According to r²SCAN ΔSCF on r²SCAN+rVV10 geometries, an O atom (in CH2O2; bonded to H and C; donating an H bond to O) of reacted HCOOH (turned into C2H5O2 (with CH3 from the slab, on Si)) on amorphous SiO2 with 2.1 OSiMe3 and 2.1 OH per nm² (adsorbed at a surface density of 0.69 × 10¹⁴ per cm²) (remark: its lab check passed, but had no case like this; one small patch, and a learned potential made the glass; the surface is metastable, as it has a lower form; other products may be lower) has an O 1s binding energy (referenced to the vacuum level of the adsorbate-free surface, calibrated to one measured line) of 537.40 eV, an O 1s CLS relative to the substrate component of -0.19 eV, an initial-state contribution to the O 1s core-level shift relative to the substrate peak of -0.79 eV and a final-state relaxation term in BE(O 1s) − BE(substrate O 1s) of 0.60 eV.